Computed values

Ti2Cl3I2Br (space group Pm) was studied in HSEsol, where its magnetic moment equals 0.0 μB per atom.
Y2ScAl5N8 (space group P1) was studied in DFT-PBEsol, where its density equals 4.654 g/cm³, its mean distance to the nearest neighbour equals 2.042 Å, its lattice constant a equals 5.271 Å, its lattice constant b equals 6.087 Å, its lattice constant c equals 6.290 Å and its mean distance from Sc to its 6 nearest neighbours equals 2.203 Å.
A neutral Ga vacancy in In3GaN4 (space group Pm) (32-atom cell) was studied in DFT-PBE, where its net spin moment of the cell equals 3 μB and its largest spin moment on one atom equals 0.486 μB.
Within DFT-r2SCAN, Ca2VTaO6 (space group P4/mmm) is found to have a magnetic moment of 0.2 μB per atom.
the ordered Sc0.6In0.4N (100) surface (space group C2/m) (film 18.6 angstroms in thickness) was studied in rev-vdW-DF2, where its electron affinity equals 3.9 eV.
Within SCAN, the chalcopyrite lithium indium telluride (110) surface (film 11.5 angstroms in thickness) is found to have an electron affinity of 3.9 eV.
A 2D form of 1T-tantalum disulfide (4 ML) was studied in r²SCAN+D3(BJ), where its mean distance to the nearest neighbour equals 2.466 Å, its height between the outermost atoms equals 20.84 Å and its mean spacing of the layers equals 5.933 Å.
Within DFT-PBEsol, the CdHgZnTe3 (010) surface (space group Imm2) (film 9.0 angstroms in thickness) is found to have a surface energy of 0.2 J/m².
Within PET-OMAD-S (machine-learned potential), AgCu2Sn (space group P-6m2) (remark: without LO-TO splitting) is found to have a highest zone-center phonon of 250 cm⁻¹.
Within MACE-MPA-0+D3(BJ) (machine-learned potential), ScSbSe2Te (space group R3m) is found to have a bulk modulus of 40 GPa.
Within DFT-HSE06, NiAs2 (space group C2/c) is found to have a calculated smallest direct gap of 1.692 eV. In the lab, NiAs2 (β, rammelsbergite, marcasite type, Pnnm) shows a band gap of 0.05 eV (ceramic, approximate thermal gap from 400-500 K data, sintered sample, resistivity versus temperature).
Within DFT-r2SCAN, the Y2Sc2Si3 (11-20) surface (space group P-6m2) (film 11.8 angstroms in thickness) is found to have a work function of 3.8 eV.